First-principles data

When tetragonal MgSnTe2 (P4/mmm, tetragonal) is calculated with r2SCAN+rVV10, the incompressibility is 49 GPa.

When rhombohedral In5Ga2P4As3 (R3m, rhombohedral) (+2% isotropic strain within the (11-20) plane) is calculated with GFN1-xTB (tight binding), the strain energy is 6.778 meV per atom and the ⟨σ_∥⟩ (tension positive) is 2.150 GPa.

We ran GLLB-SC on tetragonal SiGe (I-4m2, tetragonal) (-2.4% isotropic strain within the (001) plane) and found that its hole effective mass (harmonic mean over directions) is 0.164 m_e.

When SnGeSi2O8 (C2) is calculated with r2SCAN, the hole effective mass (harmonic mean over directions) is 3.403 m_e.

We ran PBEsol+SOC on tetragonal TaIrCo2 (P4/mmm, tetragonal) (at a pressure of 5 GPa) and found that its density of electronic states g(E) within roughly 0.2 eV on either side of the Fermi level is 0.786 states/eV per atom and its average v_F is 3.120 10⁵ m/s.

We ran r2SCAN+rVV10 on trigonal GeSSe (P3m1, trigonal) and found that its theoretical band-gap energy is 0.3 eV.

We ran MACE-MPA-0 (machine-learned potential) on rhombohedral In2GaAlO6 (R3, rhombohedral) and found that its volume is 11 Å3/atom.

We ran PET-OMat-S (machine-learned potential) on rhombohedral Al7PAs6 (R3m, rhombohedral) ([0001] axis strained uniaxially by +2.4%) and found that its strain energy is 5.205 meV per atom and its uniaxial stress (+ tensile, − compressive) is 3.009 GPa.

We ran PBE on hexagonal HfSiC2 (P6_3mc, hexagonal) and found that its average electron effective mass is 0.52 m_e.

We ran PBEsol on GaAlP2 (P-4m2) and found that its lattice constant a is 3.859 Å, its unit-cell parameter c is 5.453 Å, its ρ is 3.245 g/cm3 and its mean nearest-neighbour (NN) spacing is 2.362 Å.

When hexagonal NiPdGe (P-62m, hexagonal) is calculated with LDA, the theoretical band-gap energy is 0.0 eV.

We ran LDA on trigonal Al4Te2SeS (P3m1, trigonal) ([1-100] axis strained uniaxially by +1%) and found that its theoretical E_g (direct) is 1.175 eV.

When tetragonal Cs2MgNiF6 (P4/mmm, tetragonal) is calculated with PBE+U, the E_f is -3.0 eV per atom.

When tetragonal TiCuInAl (P4mm, tetragonal) is calculated with PET-OMat-S (machine-learned potential), the E_f is -0.2 eV per atom.

When monoclinic Ge2Sb2S5 (Cm, monoclinic) is calculated with r2SCAN, the ρ is 4.220 g/cm3, the mean nearest-neighbour (NN) spacing is 2.484 Å, the lattice constant a is 12.28 Å, the unit-cell edge length b is 5.477 Å, the unit-cell parameter c is 8.614 Å and the conventional-cell β is 131.8 deg.

When cubic BaSrRuTiO6 (F-43m, cubic) is calculated with PBE, the spin polarization P close to the Fermi level is -80.74 %.